Computed values

The reaction O-AlMe(OiPr)* + O3 → O-Al(OiPr)(CH2-OOOH)* (oxidant's insertion; following O-H* + AlMe2(OiPr) → O-AlMe(OiPr)* + CH4; the grafted Al is bonded to one O and one OH of the surface) on hydroxylated α-Al2O3(0001), with 15.3 bridging OH per nm² (1.37 nm² cell) was studied in rev-vdW-DF2//r²SCAN+rVV10 (remark: not checked against measurements; other bonds change too), where its E_rxn (product vs. separated reactants) equals -4.56 eV. Within hybrid DFT (HSE06), C substituting for O paired with Hf substituting for Ga in beta-gallium oxide (global-minimum configuration found for each charge state) (remark: not checked against measurements) is found to have a relaxation volume in charge state -1 with the Fermi level at the valence band maximum of 17.5 Å3, a relaxation volume for q = -1, E_F at the CBM of 10.1 Å3, a rate of change of the formation energy with equibiaxial tensile strain in (001), charge -1, Fermi level at the top of the valence band of -294 meV/% and a formation energy change per unit tensile strain under [100] uniaxial stress, q = -1, E_F at the valence band maximum of -73 meV/%. An O atom (bonded to 3 Ga at 1.85 to 1.94 Å) in amorphous phase of In-Ga-Zn-O with 1:4:1 cation stoichiometry (defect-free, melt-quenched sample 5) was studied in DFT (r2SCAN) (remark: such values missed their lab check; a learned potential made the glass), where its ¹⁷O quadrupolar coupling constant C_Q equals 4.06 MHz and its quadrupolar asymmetry parameter η_Q equals 0.40. an intermediate formed when ScBr3 undergoes gas-phase ligand exchange with Al(C2H5)3 to yield Sc(C2H5)Br2 and Al(C2H5)2Br (on the singlet surface, new bonds made with the old ones still present) was studied in ωB97X-D3(BJ), where its distance between the Al and Br atoms that become bonded in the reaction equals 2.49 Å and its MBO(Al–Br) for the bond formed during the reaction equals 0.48. a single C adatom on bare CoSi2(111), ending in a Si-Co-Si trilayer was studied in rev-vdW-DF2 (remark: the same calculation in r2SCAN+rVV10 missed its lab check on barriers), where its activation energy for adatom hopping along the easiest direction equals 0.665 eV. gaseous In(NMe2)3 (name: tris(dimethylamido)indium) was studied in binary-encounter-Bethe (BEB) theory on G0W0 levels//ωB97X-D3(BJ) (remark: this method missed its lab check), where its maximum total ionisation cross section by electron impact equals 31.1 Å². Within DD-PBE0 on HSE06 geometries, W on Ga's site in zinc-blende GaP [F-43m] (charge +1, spin 1, about Td symmetry, nucleus: P with 1 W at 2.36 Å and 3 Ga at 2.40 Å, 2.36 Å from the atom with the most spin, mean of 4 alike) (remark: the isotropic part lacks core polarization) is found to have an isotropic ³¹P hyperfine coupling constant of -41.5 MHz and a ³¹P anisotropic hyperfine coupling constant b (A∥ = a + 2b) of -3.52 MHz. Randomly placed Cl atoms on Al sites in Al3Sc [Pm-3m] (5.8 per 100 lattice sites, or 8% of the Al sites) was studied in DFT (PBEsol) (remark: many defects may have changed form on relaxing), where its crystallographic density D_x equals 3.06 g/cm³ and its volumetric strain with respect to the ideal crystal with an equal number of sites (error bar of at least 0.5 percentage points) equals 2.5 %. Within HSE06 on r²SCAN geometries, a Ga atom (bonded to 4 O; 3.89 Å from the defect) at interstitial H (charge -1; as H on metal; nearest metals Ga at 1.6 Å, In at 2.1 Å, Zn at 2.9 Å, Zn at 3.4 Å and Zn at 3.4 Å) in amorphous phase of In-Ga-Zn-O with 1:2:1 cation stoichiometry (remark: such values missed their lab check; a learned potential made the glass; usually not the lowest form at this charge; includes a lasting rearrangement of the glass) is found to have a ⁷¹Ga QCC (C_Q) of -11.1 MHz. Within DFT (r2SCAN), a Zn atom (bonded to 4 O at 1.92 to 2.10 Å) (the lower in coupling of 2 such) in amorphous Ga-Zn-O with Ga:Zn = 1:2 (defect-free, melt-quenched sample 6) (remark: such values missed their lab check; a learned potential made the glass) is found to have a ⁶⁷Zn quadrupole coupling C_Q (eQV_zz/h) of -12.2 MHz and a quadrupolar asymmetry parameter η_Q of 0.82. molybdenum interstitial in amorphous Ta3N5 (E_F = (E_VBM + E_CBM)/2) was studied in DFT (r2SCAN) (remark: not checked against measurements; a learned potential made the glass), where its energetically favored charge state equals 6 e. Within PBEsol on HSE06 geometries, a Bi substitutional paired with the vacancy in germanium (at the measured lattice, charge 0, spin 1/2, about Cs symmetry, nucleus: Ge with 4 Ge at 2.45 to 2.48 Å, 2.48 Å from the atom with the most spin, mean of 2 alike) (remark: probably depends on the cell's size; sensitive to the k-mesh; rough, as it's sensitive to the k-mesh; the isotropic part lacks core polarization) is found to have an isotropic hyperfine coupling A_iso of the ⁷³Ge nucleus of -6.27 MHz and an anisotropic ⁷³Ge hyperfine coupling constant b (A∥ = a + 2b) of -2.11 MHz.